Calculated properties

Within HSE06 ΔSCF on r²SCAN geometries, a Zn atom (with a share of the trapped electrons; neighbours O at 1.99, 2.12 and 2.15 Å; nearest metal Zn at 2.50 Å; 1.81 Å from the defect) at an O vacancy holding one H (charge -1; as H on metal; the missing O was bonded to 1 In, 1 Ga and 2 Zn; nearest metals Zn at 1.7 Å, Zn at 1.8 Å, Ga at 1.8 Å, In at 2.6 Å and Zn at 3.3 Å) in a-InGaZnO4 (cooling rate 270 K/ps) (remark: not checked against measurements; a learned potential made the glass; it may ionize in a larger cell; metals trap two of the electrons, and in HSE06 such forms are almost never as stable as charge +1; without the cell's charged background, about 0.2 eV higher per unit of positive charge) is found to have a core-level Zn 2p binding-energy shift (relative to its element's mean in the defect-free film) of -0.20 eV.
Within LAK ΔSCF on r²SCAN geometries, a Zn atom (with a share of the trapped electrons; neighbours O at 1.96, 1.99 and 2.30 Å; nearest metal Zn at 2.42 Å; 3.77 Å from the defect) at interstitial H (charge -1; as a hydroxyl; nearest metals Zn at 2.6 Å, In at 2.7 Å, In at 2.7 Å, In at 2.8 Å and Zn at 3.0 Å) in amorphous In-Ga-Zn-O (In:Ga:Zn = 2:1:2) (remark: not checked against measurements; a learned potential made the glass; metals trap two of the electrons, and in HSE06 such forms are almost never as stable as charge +1; includes a lasting rearrangement of the glass; without the cell's charged background, about 0.2 eV higher per unit of positive charge) is found to have a core-level Zn 2p binding-energy shift (relative to its element's mean in the defect-free film) of 0.24 eV.
A Zn atom (neighbours O at 1.94, 1.97, 1.98 and 2.11 Å; nearest metal Zn at 2.80 Å; 2.64 Å from the defect) at an O vacancy (charge +2; the missing O was bonded to 2 In and 2 Zn; nearest metals In at 2.1 Å, Zn at 2.6 Å, Zn at 2.6 Å, In at 2.7 Å and Zn at 3.2 Å) in amorphous In-Zn oxide (In:Zn = 1:3) was studied in HSE06 ΔSCF on r²SCAN geometries (remark: not checked against measurements; a learned potential made the glass; includes a lasting rearrangement of the glass; without the cell's charged background, about 0.2 eV higher per unit of positive charge), where its core-level Zn 2p binding-energy shift (relative to its element's mean in the defect-free film) equals 0.40 eV.
Within LAK ΔSCF on r²SCAN geometries, a Zn atom (neighbours O at 1.92, 1.95, 1.98 and 2.02 Å; nearest metal Zn at 2.88 Å) in amorphous In-Ga-Zn-O (In:Ga:Zn = 1:3:2) (non-defective cell, melt-quench realization 3) (remark: not checked against measurements; a learned potential made the glass) is found to have a core-level Zn 2p binding-energy shift (relative to its element's mean in the defect-free film) of -0.07 eV.
Within r²SCAN ΔSCF, a Zn atom (with a share of the trapped electrons; neighbours O at 1.95, 1.96 and 2.37 Å; nearest metal Zn at 2.58 Å; 3.72 Å from the defect) at an O vacancy holding one H (charge -1; as H on metal; the missing O was bonded to 2 Ga and 2 Zn; nearest metals Ga at 1.8 Å, Ga at 2.2 Å, Zn at 2.4 Å, Zn at 2.6 Å and Zn at 2.9 Å) in amorphous In-Ga-Zn oxide (In:Ga:Zn = 1:3:6) (remark: not checked against measurements; a learned potential made the glass; metals trap two of the electrons, and in HSE06 such forms are almost never as stable as charge +1; without the cell's charged background, about 0.2 eV higher per unit of positive charge) is found to have a core-level Zn 2p binding-energy shift (relative to its element's mean in the defect-free film) of 0.08 eV.
Within r²SCAN ΔSCF, a Zn atom (neighbours O at 1.93, 1.94, 1.96 and 2.11 Å; nearest metal Ga at 2.89 Å) in amorphous In-Ga-Zn-O (In:Ga:Zn = 1:1:2) (non-defective cell, melt-quench realization 4) (remark: not checked against measurements; a learned potential made the glass) is found to have a core-level Zn 2p binding-energy shift (relative to its element's mean in the defect-free film) of -0.39 eV.
A Zn atom (with a share of the trapped electrons; neighbours O at 1.95, 2.00 and 2.06 Å; nearest metal In at 2.68 Å; 2.48 Å from the defect) at interstitial H (charge -1; as a hydroxyl; nearest metals Ga at 2.4 Å, Zn at 2.5 Å, Zn at 2.6 Å, Ga at 2.8 Å and Ga at 3.0 Å) in amorphous In-Ga-Zn-O (In:Ga:Zn = 1:1:4) was studied in r²SCAN ΔSCF (remark: not checked against measurements; a learned potential made the glass; it may ionize in a larger cell; metals trap two of the electrons, and in HSE06 such forms are almost never as stable as charge +1; without the cell's charged background, about 0.2 eV higher per unit of positive charge), where its core-level Zn 2p binding-energy shift (relative to its element's mean in the defect-free film) equals 0.27 eV.
A Zn atom (bonded to 3 O at 1.91 to 1.99 Å; 2.9 Å into the amorphous InGaZnO4 from the interface) in a stack of amorphous HfO2 on an amorphous InGaZnO4 substrate was studied in PBEsol ΔSCF on HSE06 geometries (remark: atoms' shifts narrowly missed their lab check; one small model of the interface), where its core-level Zn 2p binding-energy shift (relative to the mean line inside the amorphous InGaZnO4) equals -0.07 eV, its initial-state part of the Zn 2p shift (relative to the mean line inside the amorphous InGaZnO4) equals 0.08 eV and its final-state (screening) part of the Zn 2p shift (relative to the mean line inside the amorphous InGaZnO4) equals -0.15 eV.
A Zn atom (with a share of the trapped electrons; neighbours O at 1.95, 1.98 and 2.13 Å; nearest metal In at 2.72 Å; 1.77 Å from the defect) at an O vacancy (charge 0; the missing O was bonded to 3 In and 1 Zn; nearest metals Zn at 1.8 Å, In at 2.1 Å, In at 2.6 Å, In at 2.7 Å and Ga at 3.1 Å) in amorphous In-Ga-Zn-O (In:Ga:Zn = 4:2:3) was studied in LAK ΔSCF on r²SCAN geometries (remark: not checked against measurements; a learned potential made the glass), where its core-level Zn 2p binding-energy shift (relative to its element's mean in the defect-free film) equals -0.21 eV.
A random atom in amorphous oxide of Ga and Zn in the atomic ratio 1:5 (in the absence of defects) was studied in r²SCAN ΔSCF (remark: not checked against measurements; a learned potential made the glass), where its core-level Zn 2p binding-energy shift (relative to its element's mean in the defect-free film, highest of 4 sites) equals 0.88 eV and its scatter (1σ) of the core-level Zn 2p binding-energy shift (over 4 sites) equals 0.46 eV.
A Zn atom (with a share of the trapped electrons; neighbours O at 2.00, 2.01 and 2.04 Å; nearest metal Zn at 2.59 Å; 1.8 Å from the defect) at an O vacancy (charge 0; the missing O was bonded to 1 In and 3 Zn; nearest metals Zn at 1.4 Å, Zn at 1.8 Å, Zn at 1.9 Å, In at 2.3 Å and Zn at 3.0 Å) in amorphous oxide of In and Zn in the atomic ratio 1:1 was studied in LAK ΔSCF on r²SCAN geometries (remark: not checked against measurements; a learned potential made the glass), where its core-level Zn 2p binding-energy shift (relative to its element's mean in the defect-free film) equals 0.12 eV.
Within LAK ΔSCF on r²SCAN geometries, a Zn atom (neighbours O at 1.86, 1.93 and 1.95 Å; nearest metal Ga at 2.91 Å; 2.83 Å from the defect) at an O vacancy (charge +2; the missing O was bonded to 2 In and 1 Zn; nearest metals In at 2.3 Å, In at 2.6 Å, Zn at 2.8 Å, Ga at 2.9 Å and Ga at 3.4 Å) in amorphous In-Ga-Zn-O (In:Ga:Zn = 3:2:1) (remark: not checked against measurements; a learned potential made the glass; without the cell's charged background, about 0.2 eV higher per unit of positive charge) is found to have a core-level Zn 2p binding-energy shift (relative to its element's mean in the defect-free film) of 0.23 eV.
Within LAK ΔSCF on r²SCAN geometries, a Zn atom (with a share of the trapped electrons; neighbours O at 1.93, 2.08 and 2.13 Å; nearest metal Zn at 2.46 Å; 1.64 Å from the defect) at an O vacancy holding one H (charge -1; as H on metal; the missing O was bonded to 1 In and 3 Zn; nearest metals Zn at 1.6 Å, Zn at 1.8 Å, In at 2.0 Å, Zn at 2.2 Å and Zn at 3.1 Å) in amorphous In-Ga-Zn-O (In:Ga:Zn = 5:1:6) (remark: not checked against measurements; a learned potential made the glass; it may ionize in a larger cell; metals trap two of the electrons, and in HSE06 such forms are almost never as stable as charge +1; without the cell's charged background, about 0.2 eV higher per unit of positive charge) is found to have a core-level Zn 2p binding-energy shift (relative to its element's mean in the defect-free film) of -0.28 eV.